With DFT-PBEsol, we obtain for the YNi2Zn3 (20-21) surface (No. 191) (treated as non-magnetic) a work function of 3.92 eV.
Calculations on LiBiO2 (No. 72) with r2SCAN+rVV10 yield a magnetic moment of 0.00 μB/atom.
With r2SCAN+rVV10, we obtain for RaB2O4 (No. 60) a calculated least direct gap of 4.78 eV.
With DFT (r2SCAN), we obtain for Nd2Sc2SnSiO (C2/m) a shear modulus of 54 GPa and a Young's modulus of 134 GPa.
With DFT (r2SCAN), we obtain for the (10-14) surface of CaMgSe2 (R-3m) an ionization potential of 5.17 eV.
With DFT (r2SCAN), we obtain for Ag3Cr2O8 (No. 14) a magnetic moment of 0.00 μB/atom.
With r2SCANh, we obtain for Sr16Ca7AlVW7O48 (No. 1) a density of 5.85 g/cm³.
Calculations on the Fe3Cd2B (110) surface (No. 213) with DFT (r2SCAN) (remark: perhaps lowered by a distortion) yield a surface energy of 0.97 J/m2.